Computed values

| Crystal | Space group | Case | Functional | Remark | Result |
|---|---|---|---|---|---|
| α-In₂Se₃-like monolayer Ga₂Se₃ | - | at -1% biaxial strain, in a form that is polar, but stacked as AbBaC, on the polar form's lattice | r2SCAN+rVV10 | not checked against measurements | energy relative to the polar form 10.36 meV per 5-atom cell |
| gas-phase dissociation Hmmp → mmp + H | - | parent molecule: 1-methoxy-2-methyl-2-propanol, mmp: 1-methoxy-2-methyl-2-propoxyl radical | PBE0-D3(BJ)//ωB97X-D3(BJ) | not checked against measurements | bond dissociation energy at 0 K 4.31 eV |
| InGaZnO₄ | P2/m | Se at the O position (Se_O), ordered cation arrangement, at the O site with 2 Ga and 2 Zn nearest neighbours, mean distance 2.03 Å, net magnetization 1 μB in charge state +1 and 0 μB in charge state 0, metastable structure in charge state 0 | DD-r2SCAN | one charge is never the lowest (negative U); such barriers missed their lab check, and real ones can be far lower | classical capture barrier from the configuration-coordinate curves (electron capture at charge +1) 0.60 eV; Marcus capture barrier (electron capture at charge +1) 0.74 eV; classical capture barrier from the configuration-coordinate curves (hole capture at charge 0) 0.39 eV; Marcus capture barrier (hole capture at charge 0) 0.26 eV |
| the reaction MoBr4(g) + 2 chd(g) → Mo(s) + 2 C6H6(g) + 4 HBr(g) | - | chd: 1,3-cyclohexadiene | CCSD(T) with measured sublimation enthalpies | - | reaction enthalpy at 298 K -0.61 eV |